Computed values

DFT-PBE gives Sr$_2$RuPbO$_6$ in I4/m, no. 87 a net spin moment of 0.2 μ_B/atom.
LAK gives TiTaO4 in P-4m2 a net spin moment of 0.2 μ_B/atom.
PBE+D3(BJ) gives CrF$_2$ in P2$_1$/c, no. 14 a net spin moment of 1.3 μ_B/atom.
revPBE predicts that CsTiBr$_3$ in P6$_3$/mmc, no. 194 has a net spin moment of 0.3 μ_B/atom.